Calculated properties

Ca₃Pd₂ (space group R3̄, rhombohedral), (112̄6) facet, top layer Ca (out of Ca₃Pd), then Ca₂Pd (out of Ca₃Pd) and Ca₃Pd₄ by r²SCAN -> vacuum work function 2.7 eV
V₄MoFe (space group P4/mmm, tetragonal), (100) facet, top layer V₂Fe, then V₂Mo by r²SCAN -> vacuum work function 3.5 eV
Ti4VRh3 (space group I4/mmm), (101) surface, ending in Ti over Rh and Ti by r²SCAN -> vacuum work function 3.8 eV
Sc3CuS (space group Cmcm), (001) surface, ending in Sc over S by r²SCAN -> vacuum work function 3.3 eV
Zr₃Co₂CuAl₃ (space group P6̄2m, hexagonal), (101̄0) facet, top layer Al, then Co by r²SCAN -> vacuum work function 4.4 eV
antiperovskite Fe₃RhN, (110) facet, top layer 2 Fe, then FeRhN by r²SCAN -> vacuum work function 3.9 eV
Y₂CuGa₂ (space group C2/m, monoclinic), (201̄) facet, top layer Y, then YGa by r²SCAN -> vacuum work function 3.1 eV
V₆GeSb (space group Pm3̄, cubic), (110) facet, top layer a half-occupied layer of GeSb, then 2 V by r²SCAN -> vacuum work function 4.4 eV
Ca₅Zn₃ (space group I4/mcm, tetragonal), (001) facet, top layer Zn, then 2 Ca by r²SCAN -> vacuum work function 3.5 eV
V₅Mo₂ (space group C2/m, monoclinic), (001) facet, top layer a half-occupied layer of V, then Mo by r²SCAN -> vacuum work function 3.9 eV
B1 ThSb, (100) facet, top layer ThSb, then ThSb by r2SCAN+rVV10 -> vacuum work function 3.5 eV
Fe₈N (space group I4/mmm, tetragonal), (101) facet, top layer N, then 3 Fe by r²SCAN -> vacuum work function 5.4 eV